According to r2SCAN + Boltzmann transport with a constant mean free path, rock-salt tantalum(IV) carbide (Fm3̄m) (r²SCAN geometry) (remark: not checked against measurements) has an orbital magnetoresistance with the field perpendicular to the current (three-axis average, field × mean free path = 100 T nm) of 0.24 %, an orbital magnetoresistance with the field perpendicular to the current (three-axis average, field × mean free path = 1000 T nm) of 10 %, a longitudinal orbital magnetoresistance Δρ/ρ at Bℓ = 100 T nm, averaged over three axes of 0.097 % and a longitudinal orbital magnetoresistance Δρ/ρ at Bℓ = 1000 T nm, averaged over three axes of 2.9 %.
According to LAK + Boltzmann transport with a constant mean free path, TiP-type HfAs (P63/mmc) (r2SCAN structure) (remark: not checked against measurements) has an orbital magnetoresistance with the field perpendicular to the current (three-axis average, field × mean free path = 100 T nm) of 4.7 %, an orbital magnetoresistance with the field perpendicular to the current (three-axis average, field × mean free path = 1000 T nm) of 120 %, a longitudinal orbital magnetoresistance Δρ/ρ at Bℓ = 100 T nm, averaged over three axes of 2.6 % and a longitudinal orbital magnetoresistance Δρ/ρ at Bℓ = 1000 T nm, averaged over three axes of 38 %.
According to HSE06 + Boltzmann transport with a constant mean free path, orthorhombic Nb₄B₃C₂ (Cmcm) (r2SCAN-optimized geometry with lattice parameters c < a < b) (remark: not checked against measurements) has an orbital magnetoresistance with the field perpendicular to the current (three-axis average, field × mean free path = 100 T nm) of 4.4 %, an orbital magnetoresistance with the field perpendicular to the current (three-axis average, field × mean free path = 1000 T nm) of 87 %, a longitudinal orbital magnetoresistance Δρ/ρ at Bℓ = 100 T nm, averaged over three axes of 2.2 % and a longitudinal orbital magnetoresistance Δρ/ρ at Bℓ = 1000 T nm, averaged over three axes of 22 %.
According to PBEsol + Boltzmann transport with a constant mean free path, hexagonal LaRhSn (P6̄2m) (r²SCAN geometry) (remark: not checked against measurements) has an orbital magnetoresistance with the field perpendicular to the current (three-axis average, field × mean free path = 100 T nm) of 2.7 %, an orbital magnetoresistance with the field perpendicular to the current (three-axis average, field × mean free path = 1000 T nm) of 62 %, a longitudinal orbital magnetoresistance Δρ/ρ at Bℓ = 100 T nm, averaged over three axes of 1.5 % and a longitudinal orbital magnetoresistance Δρ/ρ at Bℓ = 1000 T nm, averaged over three axes of 30 %.
At the r2SCAN + Boltzmann transport with a constant mean free path level, pyrite-type SiP2 (Pa-3) (r2SCAN structure) (remark: not checked against measurements) shows an orbital magnetoresistance with the field perpendicular to the current (three-axis average, field × mean free path = 100 T nm) of 1.7 %, an orbital magnetoresistance with the field perpendicular to the current (three-axis average, field × mean free path = 1000 T nm) of 89 %, a longitudinal orbital magnetoresistance Δρ/ρ at Bℓ = 100 T nm, averaged over three axes of 0.41 % and a longitudinal orbital magnetoresistance Δρ/ρ at Bℓ = 1000 T nm, averaged over three axes of 5.7 %.
At the PBEsol + Boltzmann transport with a constant mean free path level, orthorhombic ZrPdSb (Pnma) (at the r2SCAN equilibrium geometry, lattice constants ordered b < a < c) (remark: not checked against measurements) shows an orbital magnetoresistance with the field perpendicular to the current (three-axis average, field × mean free path = 100 T nm) of 3.4 %, an orbital magnetoresistance with the field perpendicular to the current (three-axis average, field × mean free path = 1000 T nm) of 65 %, a longitudinal orbital magnetoresistance Δρ/ρ at Bℓ = 100 T nm, averaged over three axes of 1.8 % and a longitudinal orbital magnetoresistance Δρ/ρ at Bℓ = 1000 T nm, averaged over three axes of 31 %.
According to PBEsol + Boltzmann transport with a constant mean free path, CrB-type vanadium monoboride (Cmcm) (r2SCAN-optimized geometry with lattice parameters c < a < b) (remark: not checked against measurements) has an orbital magnetoresistance with the field perpendicular to the current (three-axis average, field × mean free path = 100 T nm) of 1.3 %, an orbital magnetoresistance with the field perpendicular to the current (three-axis average, field × mean free path = 1000 T nm) of 45 %, a longitudinal orbital magnetoresistance Δρ/ρ at Bℓ = 100 T nm, averaged over three axes of 0.90 % and a longitudinal orbital magnetoresistance Δρ/ρ at Bℓ = 1000 T nm, averaged over three axes of 30 %.
According to HSE06 + Boltzmann transport with a constant mean free path, AuCu3-type LuPd₃ (r²SCAN geometry) (remark: not checked against measurements) has an orbital magnetoresistance with the field perpendicular to the current (three-axis average, field × mean free path = 100 T nm) of 0.21 %, an orbital magnetoresistance with the field perpendicular to the current (three-axis average, field × mean free path = 1000 T nm) of 14 %, a longitudinal orbital magnetoresistance Δρ/ρ at Bℓ = 100 T nm, averaged over three axes of 0.18 % and a longitudinal orbital magnetoresistance Δρ/ρ at Bℓ = 1000 T nm, averaged over three axes of 10 %.
At the r2SCAN + Boltzmann transport with a constant mean free path level, cubic CaSn₃ (Pm3̄m) (r²SCAN geometry) (remark: not checked against measurements; the lattice has imaginary phonons at 295 K in one or more functionals) shows an orbital magnetoresistance with the field perpendicular to the current (three-axis average, field × mean free path = 100 T nm) of 7.3 %, an orbital magnetoresistance with the field perpendicular to the current (three-axis average, field × mean free path = 1000 T nm) of 130 %, a longitudinal orbital magnetoresistance Δρ/ρ at Bℓ = 100 T nm, averaged over three axes of 2.4 % and a longitudinal orbital magnetoresistance Δρ/ρ at Bℓ = 1000 T nm, averaged over three axes of 26 %.
According to r2SCAN + Boltzmann transport with a constant mean free path, orthorhombic BaNi₂Si₂ (Cmcm) (at the r2SCAN equilibrium geometry, lattice constants ordered b < a < c) (remark: not checked against measurements) has an orbital magnetoresistance with the field perpendicular to the current (three-axis average, field × mean free path = 100 T nm) of 1.1 %, an orbital magnetoresistance with the field perpendicular to the current (three-axis average, field × mean free path = 1000 T nm) of 18 %, a longitudinal orbital magnetoresistance Δρ/ρ at Bℓ = 100 T nm, averaged over three axes of 0.49 % and a longitudinal orbital magnetoresistance Δρ/ρ at Bℓ = 1000 T nm, averaged over three axes of 6.7 %.
According to PBEsol + Boltzmann transport with a constant mean free path, CaCu5-type SrPt₅ (r²SCAN geometry) (remark: not checked against measurements) has an orbital magnetoresistance with the field perpendicular to the current (three-axis average, field × mean free path = 100 T nm) of 2.5 %, an orbital magnetoresistance with the field perpendicular to the current (three-axis average, field × mean free path = 1000 T nm) of 52 %, a longitudinal orbital magnetoresistance Δρ/ρ at Bℓ = 100 T nm, averaged over three axes of 0.95 % and a longitudinal orbital magnetoresistance Δρ/ρ at Bℓ = 1000 T nm, averaged over three axes of 13 %.
At the r2SCAN+SOC + Boltzmann transport with a constant mean free path level, hcp rhenium (P6₃/mmc) (r²SCAN geometry) (remark: not checked against measurements; the lattice has imaginary phonons at 295 K in one or more functionals) shows an orbital magnetoresistance with the field perpendicular to the current (three-axis average, field × mean free path = 100 T nm) of 1.2 %, an orbital magnetoresistance with the field perpendicular to the current (three-axis average, field × mean free path = 1000 T nm) of 30 %, a longitudinal orbital magnetoresistance Δρ/ρ at Bℓ = 100 T nm, averaged over three axes of 0.28 % and a longitudinal orbital magnetoresistance Δρ/ρ at Bℓ = 1000 T nm, averaged over three axes of 7.1 %.
At the LAK + Boltzmann transport with a constant mean free path level, CaBe2Ge2-type LaIr₂Si₂ (r²SCAN geometry) (remark: not checked against measurements) shows an orbital magnetoresistance with the field perpendicular to the current (three-axis average, field × mean free path = 100 T nm) of 0.57 %, an orbital magnetoresistance with the field perpendicular to the current (three-axis average, field × mean free path = 1000 T nm) of 22 %, a longitudinal orbital magnetoresistance Δρ/ρ at Bℓ = 100 T nm, averaged over three axes of 0.18 % and a longitudinal orbital magnetoresistance Δρ/ρ at Bℓ = 1000 T nm, averaged over three axes of 3.5 %.
At the LAK + Boltzmann transport with a constant mean free path level, hexagonal Mg₃Ir (P6₃cm) (r²SCAN geometry) (remark: not checked against measurements) shows an orbital magnetoresistance with the field perpendicular to the current (three-axis average, field × mean free path = 100 T nm) of 8.5 %, an orbital magnetoresistance with the field perpendicular to the current (three-axis average, field × mean free path = 1000 T nm) of 110 %, a longitudinal orbital magnetoresistance Δρ/ρ at Bℓ = 100 T nm, averaged over three axes of 3.3 % and a longitudinal orbital magnetoresistance Δρ/ρ at Bℓ = 1000 T nm, averaged over three axes of 33 %.
At the r2SCAN + Boltzmann transport with a constant mean free path level, ScCu4In (F-43m) (r2SCAN structure) (remark: not checked against measurements) shows an orbital magnetoresistance with the field perpendicular to the current (three-axis average, field × mean free path = 100 T nm) of 3.1 %, an orbital magnetoresistance with the field perpendicular to the current (three-axis average, field × mean free path = 1000 T nm) of 170 %, a longitudinal orbital magnetoresistance Δρ/ρ at Bℓ = 100 T nm, averaged over three axes of 0.24 % and a longitudinal orbital magnetoresistance Δρ/ρ at Bℓ = 1000 T nm, averaged over three axes of 3.6 %.
At the r2SCAN + Boltzmann transport with a constant mean free path level, orthorhombic Y₃Cu₄Sn₄ (Immm) (structure optimized with r2SCAN, axes chosen so that c > b > a) (remark: not checked against measurements) shows an orbital magnetoresistance with the field perpendicular to the current (three-axis average, field × mean free path = 100 T nm) of 1.7 %, an orbital magnetoresistance with the field perpendicular to the current (three-axis average, field × mean free path = 1000 T nm) of 41 %, a longitudinal orbital magnetoresistance Δρ/ρ at Bℓ = 100 T nm, averaged over three axes of 0.52 % and a longitudinal orbital magnetoresistance Δρ/ρ at Bℓ = 1000 T nm, averaged over three axes of 10 %.
According to r2SCAN+SOC + Boltzmann transport with a constant mean free path, tetragonal CsRu₂As₂ (I4/mmm) (r²SCAN geometry) (remark: not checked against measurements) has an orbital magnetoresistance with the field perpendicular to the current (three-axis average, field × mean free path = 100 T nm) of 0.93 %, an orbital magnetoresistance with the field perpendicular to the current (three-axis average, field × mean free path = 1000 T nm) of 24 %, a longitudinal orbital magnetoresistance Δρ/ρ at Bℓ = 100 T nm, averaged over three axes of 0.11 % and a longitudinal orbital magnetoresistance Δρ/ρ at Bℓ = 1000 T nm, averaged over three axes of 1.5 %.
At the HSE06 + Boltzmann transport with a constant mean free path level, Ti₂AlC MAX phase (P6₃/mmc) (r²SCAN geometry) (remark: not checked against measurements) shows an orbital magnetoresistance with the field perpendicular to the current (three-axis average, field × mean free path = 100 T nm) of 1.0 %, an orbital magnetoresistance with the field perpendicular to the current (three-axis average, field × mean free path = 1000 T nm) of 32 %, a longitudinal orbital magnetoresistance Δρ/ρ at Bℓ = 100 T nm, averaged over three axes of 0.34 % and a longitudinal orbital magnetoresistance Δρ/ρ at Bℓ = 1000 T nm, averaged over three axes of 5.7 %.
At the HSE06 + Boltzmann transport with a constant mean free path level, L12 PtCu₃ (r²SCAN geometry) (remark: not checked against measurements) shows an orbital magnetoresistance with the field perpendicular to the current (three-axis average, field × mean free path = 100 T nm) of 0.74 %, an orbital magnetoresistance with the field perpendicular to the current (three-axis average, field × mean free path = 1000 T nm) of 17 %, a longitudinal orbital magnetoresistance Δρ/ρ at Bℓ = 100 T nm, averaged over three axes of 0.14 % and a longitudinal orbital magnetoresistance Δρ/ρ at Bℓ = 1000 T nm, averaged over three axes of 2.6 %.
At the r2SCAN + Boltzmann transport with a constant mean free path level, monoclinic Ta₂PdSe₆ (C2/m) (r2SCAN-optimized geometry with lattice parameters b < c < a) (remark: not checked against measurements; without dispersion, so weakly bound layers or chains may lie too far apart) shows an orbital magnetoresistance with the field perpendicular to the current (three-axis average, field × mean free path = 100 T nm) of 3.0 %, an orbital magnetoresistance with the field perpendicular to the current (three-axis average, field × mean free path = 1000 T nm) of 74 %, a longitudinal orbital magnetoresistance Δρ/ρ at Bℓ = 100 T nm, averaged over three axes of 3.5 % and a longitudinal orbital magnetoresistance Δρ/ρ at Bℓ = 1000 T nm, averaged over three axes of 76 %.
At the LAK + Boltzmann transport with a constant mean free path level, orthorhombic KAu₃Sn₃ (Pmmn) (structure optimized with r2SCAN, axes chosen so that c > b > a) (remark: not checked against measurements) shows an orbital magnetoresistance with the field perpendicular to the current (three-axis average, field × mean free path = 100 T nm) of 2.8 %, an orbital magnetoresistance with the field perpendicular to the current (three-axis average, field × mean free path = 1000 T nm) of 60 %, a longitudinal orbital magnetoresistance Δρ/ρ at Bℓ = 100 T nm, averaged over three axes of 1.5 % and a longitudinal orbital magnetoresistance Δρ/ρ at Bℓ = 1000 T nm, averaged over three axes of 26 %.
At the r2SCAN + Boltzmann transport with a constant mean free path level, hexagonal Li₂Sb (P6̄2c) (r²SCAN geometry) (remark: not checked against measurements) shows an orbital magnetoresistance with the field perpendicular to the current (three-axis average, field × mean free path = 100 T nm) of 0.74 %, an orbital magnetoresistance with the field perpendicular to the current (three-axis average, field × mean free path = 1000 T nm) of 34 %, a longitudinal orbital magnetoresistance Δρ/ρ at Bℓ = 100 T nm, averaged over three axes of 0.47 % and a longitudinal orbital magnetoresistance Δρ/ρ at Bℓ = 1000 T nm, averaged over three axes of 20 %.
At the r2SCAN+SOC + Boltzmann transport with a constant mean free path level, tetragonal SrMgIn₃ (I4̄m2) (r²SCAN geometry) (remark: not checked against measurements) shows an orbital magnetoresistance with the field perpendicular to the current (three-axis average, field × mean free path = 100 T nm) of 1.0 %, an orbital magnetoresistance with the field perpendicular to the current (three-axis average, field × mean free path = 1000 T nm) of 33 %, a longitudinal orbital magnetoresistance Δρ/ρ at Bℓ = 100 T nm, averaged over three axes of 0.29 % and a longitudinal orbital magnetoresistance Δρ/ρ at Bℓ = 1000 T nm, averaged over three axes of 9.1 %.
At the PBEsol + Boltzmann transport with a constant mean free path level, tetragonal Ca₅Ag₃ (I4/mcm) (r²SCAN geometry) (remark: not checked against measurements) shows an orbital magnetoresistance with the field perpendicular to the current (three-axis average, field × mean free path = 100 T nm) of 7.7 %, an orbital magnetoresistance with the field perpendicular to the current (three-axis average, field × mean free path = 1000 T nm) of 130 %, a longitudinal orbital magnetoresistance Δρ/ρ at Bℓ = 100 T nm, averaged over three axes of 4.7 % and a longitudinal orbital magnetoresistance Δρ/ρ at Bℓ = 1000 T nm, averaged over three axes of 50 %.
According to PBEsol + Boltzmann transport with a constant mean free path, CaCu5-type YCu₅ (P6/mmm) (r²SCAN geometry) (remark: not checked against measurements) has an orbital magnetoresistance with the field perpendicular to the current (three-axis average, field × mean free path = 100 T nm) of 3.0 %, an orbital magnetoresistance with the field perpendicular to the current (three-axis average, field × mean free path = 1000 T nm) of 55 %, a longitudinal orbital magnetoresistance Δρ/ρ at Bℓ = 100 T nm, averaged over three axes of 1.4 % and a longitudinal orbital magnetoresistance Δρ/ρ at Bℓ = 1000 T nm, averaged over three axes of 20 %.
At the PBEsol + Boltzmann transport with a constant mean free path level, tetragonal LuZn₁₂ (I4/mmm) (r²SCAN geometry) (remark: not checked against measurements) shows an orbital magnetoresistance with the field perpendicular to the current (three-axis average, field × mean free path = 100 T nm) of 3.2 %, an orbital magnetoresistance with the field perpendicular to the current (three-axis average, field × mean free path = 1000 T nm) of 76 %, a longitudinal orbital magnetoresistance Δρ/ρ at Bℓ = 100 T nm, averaged over three axes of 2.0 % and a longitudinal orbital magnetoresistance Δρ/ρ at Bℓ = 1000 T nm, averaged over three axes of 32 %.
At the r2SCAN+SOC + Boltzmann transport with a constant mean free path level, tetragonal BaHg₂Tl₂ (P4₂/mnm) (r²SCAN geometry) (remark: not checked against measurements) shows an orbital magnetoresistance with the field perpendicular to the current (three-axis average, field × mean free path = 100 T nm) of 4.2 %, an orbital magnetoresistance with the field perpendicular to the current (three-axis average, field × mean free path = 1000 T nm) of 64 %, a longitudinal orbital magnetoresistance Δρ/ρ at Bℓ = 100 T nm, averaged over three axes of 1.3 % and a longitudinal orbital magnetoresistance Δρ/ρ at Bℓ = 1000 T nm, averaged over three axes of 18 %.
According to HSE06 + Boltzmann transport with a constant mean free path, Na2In (C2221) (r2SCAN structure, axes a < c < b) (remark: not checked against measurements; its Fermi surface is small, so slight doping could change this greatly) has an orbital magnetoresistance with the field perpendicular to the current (three-axis average, field × mean free path = 100 T nm) of 4.4 %, an orbital magnetoresistance with the field perpendicular to the current (three-axis average, field × mean free path = 1000 T nm) of 220 %, a longitudinal orbital magnetoresistance Δρ/ρ at Bℓ = 100 T nm, averaged over three axes of 0.66 % and a longitudinal orbital magnetoresistance Δρ/ρ at Bℓ = 1000 T nm, averaged over three axes of 5.7 %.
According to PBEsol + Boltzmann transport with a constant mean free path, tetragonal HfV₂H₄ (I4₁/a) (r²SCAN geometry) (remark: not checked against measurements) has an orbital magnetoresistance with the field perpendicular to the current (three-axis average, field × mean free path = 100 T nm) of 1.5 %, an orbital magnetoresistance with the field perpendicular to the current (three-axis average, field × mean free path = 1000 T nm) of 42 %, a longitudinal orbital magnetoresistance Δρ/ρ at Bℓ = 100 T nm, averaged over three axes of 0.97 % and a longitudinal orbital magnetoresistance Δρ/ρ at Bℓ = 1000 T nm, averaged over three axes of 19 %.
At the HSE06 + Boltzmann transport with a constant mean free path level, YRu2P2 (I4/mmm) (r2SCAN structure) (remark: not checked against measurements) shows an orbital magnetoresistance with the field perpendicular to the current (three-axis average, field × mean free path = 100 T nm) of 0.44 %, an orbital magnetoresistance with the field perpendicular to the current (three-axis average, field × mean free path = 1000 T nm) of 15 %, a longitudinal orbital magnetoresistance Δρ/ρ at Bℓ = 100 T nm, averaged over three axes of 0.24 % and a longitudinal orbital magnetoresistance Δρ/ρ at Bℓ = 1000 T nm, averaged over three axes of 10 %.
At the HSE06 + Boltzmann transport with a constant mean free path level, tetragonal Na₂PdH₂ (I4/mmm) (r²SCAN geometry) (remark: not checked against measurements) shows an orbital magnetoresistance with the field perpendicular to the current (three-axis average, field × mean free path = 100 T nm) of 2.7 %, an orbital magnetoresistance with the field perpendicular to the current (three-axis average, field × mean free path = 1000 T nm) of 130 %, a longitudinal orbital magnetoresistance Δρ/ρ at Bℓ = 100 T nm, averaged over three axes of 1.1 % and a longitudinal orbital magnetoresistance Δρ/ρ at Bℓ = 1000 T nm, averaged over three axes of 11 %.
According to LAK + Boltzmann transport with a constant mean free path, YRh5 (P6/mmm) (r2SCAN structure) (remark: not checked against measurements) has an orbital magnetoresistance with the field perpendicular to the current (three-axis average, field × mean free path = 100 T nm) of 3.6 %, an orbital magnetoresistance with the field perpendicular to the current (three-axis average, field × mean free path = 1000 T nm) of 64 %, a longitudinal orbital magnetoresistance Δρ/ρ at Bℓ = 100 T nm, averaged over three axes of 1.8 % and a longitudinal orbital magnetoresistance Δρ/ρ at Bℓ = 1000 T nm, averaged over three axes of 23 %.